Calculated properties

r2SCAN+rVV10//rev-vdW-DF2 predicts that the reaction BH3* + F* → BH2* + HF* on the Mo(111) surface (remark: the same calculation in rev-vdW-DF2 missed its lab check) has an energy barrier measured from the isolated adsorbed reactants of 1.40 eV.
r2SCAN+rVV10//rev-vdW-DF2 predicts that the reaction CH2C(C)C(C)CHO* + O* → CH2C(C)C(C)CO* + OH* on Ru(0001) (remark: the same calculation in rev-vdW-DF2 missed its lab check) has an energy barrier measured from the isolated adsorbed reactants of 1.94 eV.